Simulation summary

formula  symmetry  case  functional  remark  result
Mg5NiZn4  P4/mmm  (110) surface, 6.7 Å film  DFT-r2SCAN  doubtful  electronic DOS in a window of about ±0.2 eV centered on the Fermi energy 0.406 states/eV per atom
Ag3Au3Mg2  #71  -  r2SCAN-L  -  electronic DOS in a window of about ±0.2 eV centered on the Fermi energy 0.288 states/eV per atom
CoIrTi4  #123  -  GAM  -  electronic DOS in a window of about ±0.2 eV centered on the Fermi energy 0.640 states/eV per atom; spin polarization ratio near the Fermi energy 4.98 %; largest atomic spin magnetic moment 0.940 μB
HfMn4As2  P42/mnm  (100) surface, 3.5 Å film  DFT-PBEsol  doubtful  electronic DOS in a window of about ±0.2 eV centered on the Fermi energy 0.717 states/eV per atom; spin polarization ratio near the Fermi energy -5.10 %; largest atomic spin magnetic moment 3.445 μB
Bi2Mg6N  #225  (111) face, 15.6 Å slab  DFT-r2SCAN  -  electronic DOS in a window of about ±0.2 eV centered on the Fermi energy 0.207 states/eV per atom
SnHf2  #139  -  DFT-r2SCAN  -  electronic DOS in a window of about ±0.2 eV centered on the Fermi energy 0.456 states/eV per atom; average Fermi velocity 3.523 10⁵ m/s
Pt4B  R-3m  (0001) surface, 5.3 Å film  DFT-r2SCAN  doubtful  electronic DOS in a window of about ±0.2 eV centered on the Fermi energy 0.818 states/eV per atom
Nb2Ti2ZrN5  #107  (110) face, 4.4 Å slab  DFT-r2SCAN  -  electronic DOS in a window of about ±0.2 eV centered on the Fermi energy 0.569 states/eV per atom
AlY3Se2  -  slab cut parallel to the (001) plane, approximately 13 Å thick, indexed in the ordered unit cell, with La on the outermost Y sites  DFT-PBEsol  -  electronic DOS in a window of about ±0.2 eV centered on the Fermi energy 0.223 states/eV per atom
LaRhPF  P4/nmm  (101) surface, 10.7 Å film  DFT-PBEsol  -  electronic DOS in a window of about ±0.2 eV centered on the Fermi energy 0.311 states/eV per atom
ZnAg2Ca3  #123  (110) face, 7.7 Å slab  DFT-HSE06  -  electronic DOS in a window of about ±0.2 eV centered on the Fermi energy 0.604 states/eV per atom
ZnPd5Pt4  #47  (110) face, 6.7 Å slab  DFT-PBEsol  -  electronic DOS in a window of about ±0.2 eV centered on the Fermi energy 1.765 states/eV per atom